First-principles data

formula; symmetry; system; functional; remark; ionization potential [eV]; measured
trigonal ordered CsMg0.5Cd0.5Br3 (10-10); P-3m1; 13.1 Å thick layer; r2SCAN; -; 6.11; -
monoclinic antimony phosphate (SbPO4); P21/m; two-dimensional crystal, 2-layer-thick film; PBEsol+D3(BJ); -; 6.21; -
ilmenite FeTiO3 (0001); -; 9.2 Å thick layer; HSEsol; doubtful: this k-mesh is coarse for a metal; 4.69; -
rhombohedral arsenic triselenide (As2Se3); R-3m; two-dimensional crystal, 2-layer-thick film; PBE+D3; -; 5.29; -
BaHfN2; R3m; (11-20) surface, 3.6 Å film; PBE; -; 3.15; -
zinc-blende gallium nitride (110); -; 8.0 Å thick layer; LDA; -; 6.05; "GaN (P63mc): ionisation energy = 7.5 eV (p-type; sum of electron affinity and band gap)"
trigonal platinum disulfide (PtS2); P-3m1; two-dimensional crystal, 1L; PBEsol; -; 6.18; -
rhombohedral ordered Mg0.5Zn0.5O (11-20); R-3m; 9.0 Å thick layer; HSE06@PBE; -; 6.25; -